HSE06 on r2SCAN geometries predicts that an O atom (neighbours Ga at 2.07 Å (which has 5 O), In at 2.16 Å (6 O), In at 2.16 Å (6 O), In at 2.19 Å (4 O); 2.85 Å from the defect) at an O vacancy (charge +1; the missing O was bonded to 1 In and 2 Zn; nearest metals Zn at 1.7 Å, In at 1.9 Å, Zn at 2.3 Å, In at 3.3 Å and Zn at 3.3 Å) in a-InGaZnO₄ cooled at a rate of 270 × 10¹² K/s (remark: not checked against measurements; a learned potential made the glass; it may ionize in a larger cell; this form is never the stable one in HSE06) has an isotropic hyperfine interaction constant of the ¹⁷O nucleus of -63.6 MHz, a ¹⁷O hyperfine tensor eigenvalue closest to zero of -54.6 MHz, an intermediate-magnitude principal value of the ¹⁷O hyperfine tensor of -54.8 MHz and a ¹⁷O hyperfine principal value (largest in magnitude) of -81.3 MHz.